Simulation summary

Within SevenNet-0 (machine-learned potential), a Mn substitutional on Al (Mn$_{Al}$) in chalcopyrite copper aluminum telluride (substituted fraction x = 1/10) is found to have a substitution energy of 0.80 eV. An In substitutional on Zn (In$_{Zn}$) in SrAgZnSi$_2$ [I$\bar{4}$m2, tetragonal] (substituted fraction x = 1/5) was studied in r²SCAN+rVV10, where its substitution energy equals 0.29 eV. P substituting for Se (site 3 of 3) in Mg3Zn5S5Se3 [Pm] (1 in 6) was studied in LDA (remark: doubtful: it includes the strain energy of another functional's geometry), where its substitution energy equals 2.10 eV. A Ta substitutional on Zr (Ta$_{Zr}$) in CaZrCu$_2$ [P4/mmm, tetragonal] (substituted fraction x = 1/8) was studied in r2SCAN, where its substitution energy equals 1.02 eV. An Au substitutional on Ir (Au$_{Ir}$) (site 3 of 3) in RuIr$_3$ [C2/m, monoclinic] (substituted fraction x = 1/24) was studied in PBEsol, where its substitution energy equals 1.29 eV. Zr substituting for Ti in Rb2Cu2TiS4 [P42/mcm] (1 in 4) was studied in PBEsol, where its substitution energy equals 0.11 eV. Within N12, Zr substituting for Mg (4-fold site) in Mg2SiO4 [Cmc21] (1 in 12) (remark: doubtful: it includes the strain energy of another functional's geometry) is found to have a substitution energy of 3.88 eV. Within MS-B86bl, As substituting for Ni in NiB [Cmcm] (1 in 12) (remark: doubtful: it includes the strain energy of another functional's geometry) is found to have a substitution energy of 4.79 eV. Within TPSS, an In substitutional on Mg (In$_{Mg}$) in MgBeSn$_2$P$_4$ [I$\bar{4}$, tetragonal] (substituted fraction x = 1/4) (remark: doubtful: it includes the strain energy of another functional's geometry) is found to have a substitution energy of 1.53 eV. A Hf substitutional on Ta (Hf$_{Ta}$) in Ta$_2$Nb$_2$CrC$_5$ [R$\bar{3}$m, rhombohedral] (substituted fraction x = 1/8) was studied in r²SCAN+rVV10 (remark: doubtful: it includes the strain energy of another functional's geometry), where its substitution energy equals -0.81 eV. A W substitutional on Nb (W$_{Nb}$) in A15 Nb$_3$Au (substituted fraction x = 1/24) was studied in GAM, where its substitution energy equals 0.77 eV. Within MS-B86bl, a P substitutional on Sb (P$_{Sb}$) (site 1 of 3) in Ca$_2$TiPd$_3$Sb$_4$ [C222, orthorhombic] (substituted fraction x = 1/12) (remark: doubtful: it includes the strain energy of another functional's geometry) is found to have a substitution energy of 0.37 eV.